{"compound": "L12 GaFe3", "system": "+1.5% uniaxial strain along [111], other dimensions held", "method": "DFT (r2SCAN)", "magnetic moment [μ_B/atom]": 1.83}
{"compound": "tetragonal ordered Ba0.75Ca0.25Se", "space_group": "P4/mmm", "method": "hybrid DFT (HSE06)", "V/N [Å³/atom]": 34.2}
{"compound": "rhombohedral VTi2ScO6", "space_group": "R3", "method": "MS0", "remark": "doubtful", "largest atomic spin magnetic moment [μB]": 2.362}
{"compound": "cinnabar-type CdTe", "system": "+2.4% shear strain between [11-20] and [0001]", "method": "DFT (PBEsol)", "onset of the high-absorption region (α ≥ 10/μm) [eV]": 2.078, "power reflection coefficient at 589 nm [%]": 43.20, "refractive index at 589 nm": 4.774, "optical constant k at λ = 589 nm": 0.530, "refractive index at 193 nm": 1.081, "optical constant k at λ = 193 nm": 1.966, "measured": "unstrained CdTe (F-43m): refractive index 2.69 (at 5000 nm)"}
{"compound": "tetragonal Pt2Ag5", "space_group": "I4/mmm", "method": "r²SCAN+SOC", "formation energy per atom [eV per atom]": 0.00}
{"compound": "trigonal Co2Ir5SiGe3", "space_group": "P3m1", "method": "v2-sregTM", "DOS near EF (about ±0.4 eV) [states/eV per atom]": 0.679}
{"compound": "orthorhombic TaInO4", "space_group": "Cmcm", "method": "DFT (PBEsol)", "computed Eg^dir [eV]": 3.288}
{"compound": "Ti4InAs3", "space_group": "P63/mmc", "method": "DFT (r2SCAN)", "volumetric mass density [g cm⁻³]": 6.001, "average distance from each atom to its closest neighbor [Å]": 2.581, "a [Å]": 3.596, "cell parameter along the c axis [Å]": 26.25, "mean bond length between the As site and its 6 nearest neighbours [Å]": 2.551}
{"compound": "orthorhombic FeScC2", "space_group": "Amm2", "system": "+1.6% biaxial strain in the (001) plane", "method": "DFT (PBEsol)", "orbital moment m_orb of the most strongly magnetic element [μB]": 0.026, "strain-induced change in total energy [meV per atom]": 4.541, "average in-plane stress (σxx + σyy)/2 (tensile > 0) [GPa]": 4.469}
{"compound": "rhombohedral MnBiO3", "space_group": "R3", "method": "MACE-MPA-0 (machine-learned potential)", "remark": "not the ground state; doubtful", "V/N [Å³/atom]": 12.8}
{"compound": "trigonal VTiZrN3", "space_group": "P3m1", "system": "-1.5% biaxial strain in the (11-20) plane", "method": "DFT (r2SCAN)", "V/N [Å³/atom]": 9.9}
{"compound": "monoclinic YSO", "space_group": "Cm", "method": "DFT (PBEsol)", "lowest zone-center optical phonon frequency (negative if imaginary) [cm^-1]": 91.41, "average ε∞": 5.815, "directionally averaged long-wavelength refractive index": 2.411}
{"compound": "Ag2LaSbTe3S", "space_group": "Pm", "method": "r²SCAN+D3(BJ)+SOC", "V/N [Å³/atom]": 28.0}
{"compound": "tetragonal ordered LaAs2O4Br0.5Cl0.5", "space_group": "I4/mmm", "system": "on the lattice of La2Sb4O8BrCl", "method": "hybrid DFT (HSE06)", "computed Eg^dir [eV]": 1.198}
{"compound": "orthorhombic PtRb2BrCl2I", "space_group": "Amm2", "method": "M08-SO", "computed band gap [eV]": 5.07}
{"compound": "orthorhombic Zn2CaO3", "space_group": "Pmmn", "method": "vdW-DF3-opt1", "conduction-band effective mass [mₑ]": 0.29}
{"compound": "tetragonal PbCuAu2Se4", "space_group": "I-42m", "method": "hybrid DFT (HSE06)", "computed band gap [eV]": 0.00}
{"compound": "monoclinic ordered Sc0.75Al0.25N", "space_group": "P2/m", "system": "-0.75% biaxial strain in the (100) plane", "method": "DFT (r2SCAN)", "V/N [Å³/atom]": 10.6}
{"compound": "BaAl2HfO6", "space_group": "R-3", "method": "MACE-MPA-0+D3(BJ) (machine-learned potential)", "bulk modulus B0 [GPa]": 104}
{"compound": "triclinic C10H2CuF12O4", "space_group": "P-1", "system": "at 3 GPa", "method": "r²SCAN+D3(BJ)-ATM", "computed band gap [eV]": 1.80}
{"compound": "monoclinic Zn4Ru2Lu3", "space_group": "C2/m", "system": "on the lattice of La3Ru2Zn4", "method": "r²SCAN+SOC", "DOS near EF (about ±0.2 eV) [states/eV per atom]": 0.508}
{"compound": "cubic MoSrBa2O6", "space_group": "Fm-3m", "method": "MS-PBEl", "V/N [Å³/atom]": 16.3}
{"compound": "monoclinic VZr2S4Se2", "space_group": "Cm", "method": "rev-vdW-DF2", "formation energy per atom [eV per atom]": -1.32}
{"compound": "Ti5Pd", "space_group": "P4/mmm", "method": "DFT (LDA)", "DOS near EF (about ±0.2 eV) [states/eV per atom]": 1.312}